Crystal & Symmetry & Case & Functional & Remark & VBM depth below vacuum [eV] \\
\hline
Hg3 S1 Te2 (100) & I$\bar{4}$m2 & 4.5 Å thick layer & r2SCAN & - & 5.2 \\
F6 Mo1 Zn1 & - & substitutional iron impurity at the molybdenum site in a sheet, substituted fraction x = 1/4 & HISS & - & 8.5 \\
ordered Mg$_{0.4}$Hg$_{0.2}$Zn$_{0.4}$Se (11$\bar{2}$0) & R3m & 4.1 Å thick layer & HSE03 & - & 6.3 \\
Al1 As1 O4 (100) & Cmmm & 6.0 Å thick layer & HSE06 & - & 9.1 \\
Cs1 H6 K1 Si1 (110) & F$\bar{4}$3m & 8.6 Å thick layer & HSE06 & - & 4.9 \\
Ge2SnF8 & C2/m & sheet, 1 layer & rVV10 & - & 7.4 \\
Sb2 Te5 & C2/m & free-standing 2D crystal, layer count 1 & HISS+SOC & - & 5.6 \\
ordered In$_{0.5}$Al$_{0.5}$P$_{0.75}$As$_{0.25}$ (11$\bar{2}$0) & P3m1 & 8.1 Å thick layer & r2SCAN & - & 5.8 \\
Rb3CoH6 & Fm-3m & (110) surface, 11.9 Å film & r2SCAN+rVV10 & - & 2.7 \\
AlSiP3 & Pnma & (001) surface, 6.1 Å film & LDA & - & 5.3 \\
Se2 Sn1 Zn1 & P6$_3$mc & free-standing 2D crystal, 3-layer & r2SCAN & doubtful & 6.5 \\
F2 H3 K5 (010) & C2/m & 3.8 Å thick layer & r2SCAN & - & 3.6 \\
beta-ZnMoO$_4$ (110) & - & 3.6 Å thick layer & LDA & - & 7.9 \\
Ca1 P2 Zr1 (11$\bar{2}$0) & R3m & 9.4 Å thick layer & optB86b-vdW & - & 4.1 \\
S4 Te1 Zr1 & - & substitutional antimony impurity at the sulfur site (next to 2 Te and 1 Zr) in a sheet, substituted fraction x = 1/48 & LDA & doubtful: the cells may differ in a second way, such as a distortion that only some of them made, so their differences needn't come from the stated change & 6.2 \\
ordered In$_{0.5}$Al$_{0.5}$S (100) & I4/mcm & 3.9 Å thick layer & SCAN+rVV10 & - & 5.8 \\
Lu2CAt2 & P-3m1 & sheet, 3 layers & r2SCAN+D3(BJ) & - & 4.4 \\
Sc2AlNbO7 & Cm & (010) surface, 4.4 Å film & r2SCAN & - & 5.8 \\
Ag2SnSe3 & Cmc21 & (010) surface, 3.7 Å film & r2SCAN & - & 5.3 \\
Al1 In2 P3 (110) & Cmc2$_1$ & 8.0 Å thick layer & r2SCAN+rVV10 & - & 5.8 \\
Hf2SnSe6 & P-31m & sheet, 4 layers & HSE06+D3 & - & 6.3 \\
Ba1 C2 F2 O6 Pb2 & R$\bar{3}$m & free-standing 2D crystal, 3-layer & r2SCAN+rVV10 & - & 5.5 \\
Ag1 In2 Na1 Te4 (100) & I$\bar{4}$2m & 16.0 Å thick layer & PBEsol & - & 4.7 \\
At1 La1 O1 & - & substitutional sulfur impurity at the oxygen site in a sheet, substituted fraction x = 1/8 & HSE06 & - & 6.5 \\